First-principles data

We ran r2SCAN+rVV10 on Rb4La3PuSe8 [R-3m] and found that its mean atoms-in-molecules (AIM) basin volume for Rb is 29.0 Å^3, its mean atoms-in-molecules (AIM) basin volume for La is 22.4 Å^3, its mean atoms-in-molecules (AIM) basin volume for Pu is 22.4 Å^3 and its mean atoms-in-molecules (AIM) basin volume for Se is 40.6 Å^3.
When VTe5 [Cmcm] is calculated with r2SCAN+rVV10, the mean atoms-in-molecules (AIM) basin volume for V is 11.5 Å^3 and the mean atoms-in-molecules (AIM) basin volume for Te is 35.3 Å^3.
We ran r2SCAN on Ba2PN3 [Cmce] and found that its mean atoms-in-molecules (AIM) basin volume for Ba is 23.9 Å^3, its mean atoms-in-molecules (AIM) basin volume for P is 4.1 Å^3 and its mean atoms-in-molecules (AIM) basin volume for N is 16.2 Å^3.
When PrYbSe3 [Cmcm] is calculated with r2SCAN+rVV10, the mean atoms-in-molecules (AIM) basin volume for Pr is 20.4 Å^3, the mean atoms-in-molecules (AIM) basin volume for Yb is 15.1 Å^3 and the mean atoms-in-molecules (AIM) basin volume for Se is 32.2 Å^3.
When Fe5Co4Ge [C2/m] is calculated with r2SCAN, the mean atoms-in-molecules (AIM) basin volume for Fe is 10.9 Å^3, the mean atoms-in-molecules (AIM) basin volume for Co is 11.7 Å^3 and the mean atoms-in-molecules (AIM) basin volume for Ge is 13.9 Å^3.
We ran r2SCAN+rVV10 on K3TlU2Se6 [C2/m] and found that its mean atoms-in-molecules (AIM) basin volume for K is 22.0 Å^3, its mean atoms-in-molecules (AIM) basin volume for Tl is 31.2 Å^3, its mean atoms-in-molecules (AIM) basin volume for U is 21.6 Å^3 and its mean atoms-in-molecules (AIM) basin volume for Se is 38.2 Å^3.
We ran r2SCAN on Pd4CuAg3 [I4/mmm] and found that its mean atoms-in-molecules (AIM) basin volume for Pd is 16.2 Å^3, its mean atoms-in-molecules (AIM) basin volume for Cu is 11.8 Å^3 and its mean atoms-in-molecules (AIM) basin volume for Ag is 15.3 Å^3.
We ran r2SCAN+rVV10 on C10H7Br2NO3S [P-1] and found that its mean atoms-in-molecules (AIM) basin volume for C is 8.3 Å^3, its mean atoms-in-molecules (AIM) basin volume for H is 6.7 Å^3, its mean atoms-in-molecules (AIM) basin volume for O is 17.9 Å^3, its mean atoms-in-molecules (AIM) basin volume for N is 11.6 Å^3, its mean atoms-in-molecules (AIM) basin volume for S is 23.4 Å^3 and its mean atoms-in-molecules (AIM) basin volume for Br is 33.6 Å^3.
We ran r2SCAN+rVV10 on Na3YBi2Te6 [C2/m] and found that its mean atoms-in-molecules (AIM) basin volume for Na is 10.3 Å^3, its mean atoms-in-molecules (AIM) basin volume for Y is 16.6 Å^3, its mean atoms-in-molecules (AIM) basin volume for Bi is 26.0 Å^3 and its mean atoms-in-molecules (AIM) basin volume for Te is 47.4 Å^3.
We ran r2SCAN on YbFe4Al8 [I4/mmm] and found that its mean atoms-in-molecules (AIM) basin volume for Yb is 15.1 Å^3, its mean atoms-in-molecules (AIM) basin volume for Fe is 20.2 Å^3 and its mean atoms-in-molecules (AIM) basin volume for Al is 11.7 Å^3.
When CaGeO3 (calcium metagermanate) [C2/c] is calculated with r2SCAN, the mean atoms-in-molecules (AIM) basin volume for Ca is 11.8 Å^3, the mean atoms-in-molecules (AIM) basin volume for Ge is 8.1 Å^3 and the mean atoms-in-molecules (AIM) basin volume for O is 15.7 Å^3.
We ran r2SCAN on Sr4AlGe3 [Pmm2] and found that its mean atoms-in-molecules (AIM) basin volume for Sr is 22.1 Å^3, its mean atoms-in-molecules (AIM) basin volume for Al is 33.6 Å^3 and its mean atoms-in-molecules (AIM) basin volume for Ge is 38.9 Å^3.
When MnNi9Cu2 [P4/mmm] is calculated with r2SCAN, the mean atoms-in-molecules (AIM) basin volume for Mn is 9.9 Å^3, the mean atoms-in-molecules (AIM) basin volume for Ni is 11.0 Å^3 and the mean atoms-in-molecules (AIM) basin volume for Cu is 10.5 Å^3.
When AgZr3S6 [R-3] is calculated with r2SCAN, the mean atoms-in-molecules (AIM) basin volume for Ag is 18.4 Å^3, the mean atoms-in-molecules (AIM) basin volume for Zr is 12.6 Å^3 and the mean atoms-in-molecules (AIM) basin volume for S is 27.7 Å^3.
We ran r2SCAN on Y3NiCu3 [C2/m] and found that its mean atoms-in-molecules (AIM) basin volume for Y is 17.0 Å^3, its mean atoms-in-molecules (AIM) basin volume for Ni is 19.2 Å^3 and its mean atoms-in-molecules (AIM) basin volume for Cu is 22.7 Å^3.
We ran r2SCAN on NbV2 [Fd-3m] and found that its mean atoms-in-molecules (AIM) basin volume for Nb is 17.3 Å^3 and its mean atoms-in-molecules (AIM) basin volume for V is 14.0 Å^3.
When HfTa3C4 [Pm-3m] is calculated with r2SCAN, the mean atoms-in-molecules (AIM) basin volume for Hf is 10.3 Å^3, the mean atoms-in-molecules (AIM) basin volume for Ta is 10.9 Å^3 and the mean atoms-in-molecules (AIM) basin volume for C is 12.0 Å^3.
When Ni8Si2P [C2/m] is calculated with r2SCAN, the mean atoms-in-molecules (AIM) basin volume for Ni is 10.8 Å^3, the mean atoms-in-molecules (AIM) basin volume for Si is 10.3 Å^3 and the mean atoms-in-molecules (AIM) basin volume for P is 12.0 Å^3.
We ran r2SCAN on Cu3OF5 [P21] and found that its mean atoms-in-molecules (AIM) basin volume for Cu is 8.4 Å^3, its mean atoms-in-molecules (AIM) basin volume for O is 12.5 Å^3 and its mean atoms-in-molecules (AIM) basin volume for F is 11.8 Å^3.
We ran r2SCAN on Zr6BCl14 [Cmce] and found that its mean atoms-in-molecules (AIM) basin volume for Zr is 13.2 Å^3, its mean atoms-in-molecules (AIM) basin volume for B is 16.8 Å^3 and its mean atoms-in-molecules (AIM) basin volume for Cl is 29.3 Å^3.
We ran r2SCAN on HfTiP2 [P63mc] and found that its mean atoms-in-molecules (AIM) basin volume for Hf is 13.0 Å^3, its mean atoms-in-molecules (AIM) basin volume for Ti is 9.8 Å^3 and its mean atoms-in-molecules (AIM) basin volume for P is 22.1 Å^3.
We ran r2SCAN on NbV2S [Cmcm] and found that its mean atoms-in-molecules (AIM) basin volume for Nb is 16.0 Å^3, its mean atoms-in-molecules (AIM) basin volume for V is 11.5 Å^3 and its mean atoms-in-molecules (AIM) basin volume for S is 15.7 Å^3.
When C14H14N4S2 [P21/c] is calculated with r2SCAN+rVV10, the mean atoms-in-molecules (AIM) basin volume for C is 9.6 Å^3, the mean atoms-in-molecules (AIM) basin volume for H is 6.0 Å^3, the mean atoms-in-molecules (AIM) basin volume for N is 14.2 Å^3 and the mean atoms-in-molecules (AIM) basin volume for S is 31.0 Å^3.
We ran r2SCAN on SrNbO3 [Cmcm] and found that its mean atoms-in-molecules (AIM) basin volume for Sr is 16.9 Å^3, its mean atoms-in-molecules (AIM) basin volume for Nb is 9.9 Å^3 and its mean atoms-in-molecules (AIM) basin volume for O is 13.8 Å^3.